First-principles data

When MoOF4 adsorbed on a full inhibitor layer of butanethiol (bound by BuSH → C4H9S* + ½ H2; 5.6 per nm²), less one molecule per cell, on bare TiN(100) surface (slab cell with a surface area of 1.78 nm²) is calculated with transition-state theory on optB88-vdW//r2SCAN+rVV10 (remark: not checked against measurements; it binds more strongly between the inhibitors; the adsorbed precursor is ionized, so this holds only at about one per cell; the reference layer relaxed to a lower form; with estimated vibrations), the Arrhenius desorption activation energy of the intact molecule at 400 °C is 0.73 eV, the base-10 logarithm of the rate constant for desorption of the intact molecule in s⁻¹ at 250 °C is 8.8, the base-10 logarithm of the rate constant for desorption of the intact molecule in s⁻¹ at 400 °C is 10.4 and the base-10 logarithm of the rate constant for desorption of the intact molecule in s⁻¹ at 550 °C is 11.4.
We ran r2SCAN-D4//ωB97X-D3(BJ) on the gas-phase dissociative electron attachment e⁻ + GeH3(vinyl) → GeH3⁻ + C2H3 (remark: not checked against measurements) and found that its thermodynamic threshold (T = 0 K) is 1.79 eV.